Computed values

wurtz-kesterite Li<sub>2</sub>ZnSnSe<sub>4</sub> by r²SCAN → refractive indices for light polarised (at θ = 1° from z and φ = 0° from x) 2.282, refractive indices for light polarised (along b) 2.341, refractive indices for light polarised (along a) 2.342
monoclinic manganese tetraphosphide (MnP<sub>4</sub>) (#9) by r²SCAN → refractive indices for light polarised (at θ = 75° from z and φ = 180° from x) 4.047, refractive indices for light polarised (along b) 4.079, refractive indices for light polarised (at θ = 15° from z and φ = 0° from x) 4.203
tetragonal Tl<sub>2</sub>HgSnSe<sub>4</sub> (#121) by r2SCAN and r2SCAN+rVV10 → refractive indices for light polarised (across c) 2.964, refractive indices for light polarised (along c) 3.197
Zn3GaRhO6 (R3m) by r²SCAN → refractive indices for light polarised (across c) 2.322, refractive indices for light polarised (along c) 2.092
rhombohedral strontium dithionate (SrS<sub>2</sub>O<sub>6</sub>) (#146) by r2SCAN and r2SCAN+rVV10 → refractive indices for light polarised (across c) 1.479, refractive indices for light polarised (along c) 1.464
tetragonal Cu<sub>2</sub>InAlS<sub>4</sub> (#121) by r²SCAN → refractive indices for light polarised (across c) 2.609, refractive indices for light polarised (along c) 2.642
orthorhombic Sr<sub>2</sub>TaN<sub>3</sub> (#36) by r²SCAN → refractive indices for light polarised (along a) 2.210, refractive indices for light polarised (along b) 2.198, refractive indices for light polarised (along c) 2.216
tetragonal Ti<sub>2</sub>RuPdSb<sub>2</sub> (#122) by r²SCAN → refractive indices for light polarised (across c) 4.377, refractive indices for light polarised (along c) 4.393
Ag5AuF4 (Cm) by r²SCAN → refractive indices for light polarised (along b) 2.303, refractive indices for light polarised (at θ = 58° from z and φ = 0° from x) 2.348, refractive indices for light polarised (at θ = 32° from z and φ = 180° from x) 2.646
ScWN3 (R3c) by r²SCAN → refractive indices for light polarised (across c) 3.521, refractive indices for light polarised (along c) 3.006
monoclinic ordered SiSe<sub>0.5</sub>S<sub>1.5</sub> (#8) by r²SCAN → refractive indices for light polarised (at θ = 57° from z and φ = 180° from x) 1.862, refractive indices for light polarised (at θ = 33° from z and φ = 0° from x) 1.946, refractive indices for light polarised (along b) 2.253
tetragonal Ba<sub>4</sub>Zr<sub>3</sub>TiO<sub>12</sub> (#107) by r²SCAN → refractive indices for light polarised (across c) 2.187, refractive indices for light polarised (along c) 2.176
trigonal CaBr<sub>2</sub>·6H<sub>2</sub>O (#150) by r2SCAN and r2SCAN+rVV10 → refractive indices for light polarised (across c) 1.620, refractive indices for light polarised (along c) 1.574
monoclinic Ag<sub>3</sub>HfF<sub>7</sub> (#8) by r²SCAN → refractive indices for light polarised (at θ = 61° from z and φ = 0° from x) 1.686, refractive indices for light polarised (along b) 1.710, refractive indices for light polarised (along c) 1.723
orthorhombic CdBeS<sub>2</sub> (#33) by r²SCAN → refractive indices for light polarised (along a) 2.267, refractive indices for light polarised (along b) 2.325, refractive indices for light polarised (along c) 2.322
orthorhombic Ca<sub>2</sub>ZnP<sub>2</sub> (#36) by r²SCAN → refractive indices for light polarised (along a) 2.926, refractive indices for light polarised (along b) 2.870, refractive indices for light polarised (along c) 2.893
orthorhombic strontium trisulfide (SrS<sub>3</sub>) (#41) by r²SCAN → refractive indices for light polarised (along a) 2.202, refractive indices for light polarised (along b) 2.281, refractive indices for light polarised (along c) 2.198
hexagonal Ba<sub>3</sub>(BO<sub>3</sub>)(PO<sub>4</sub>) (#186) by r²SCAN → refractive indices for light polarised (across c) 1.739, refractive indices for light polarised (along c) 1.710
tetragonal Al<sub>2</sub>GeSe (#122) by r²SCAN → refractive indices for light polarised (across c) 3.020, refractive indices for light polarised (along c) 3.075
MgHgSi2P4 (I-4) by r²SCAN → refractive indices for light polarised (across c) 3.148, refractive indices for light polarised (along c) 3.072
orthorhombic Sr<sub>2</sub>CaWN<sub>4</sub> (#31) by r²SCAN → refractive indices for light polarised (along a) 2.162, refractive indices for light polarised (along b) 2.128, refractive indices for light polarised (along c) 2.166
trigonal Ca(SCN)<sub>2</sub>·4H<sub>2</sub>O (#154) by r2SCAN and r2SCAN+rVV10 → refractive indices for light polarised (across c) 1.638, refractive indices for light polarised (along c) 1.633
monoclinic Sr<sub>4</sub>LaO(BO<sub>3</sub>)<sub>3</sub> (#8) by r²SCAN → refractive indices for light polarised (at θ = 29° from z and φ = 180° from x) 1.714, refractive indices for light polarised (along b) 1.736, refractive indices for light polarised (at θ = 61° from z and φ = 0° from x) 1.743
monoclinic K<sub>2</sub>Zn<sub>2</sub>Si<sub>8</sub>O<sub>19</sub> (#5) by r²SCAN → refractive indices for light polarised (at θ = 58° from z and φ = 0° from x) 1.570, refractive indices for light polarised (along b) 1.571, refractive indices for light polarised (at θ = 32° from z and φ = 180° from x) 1.580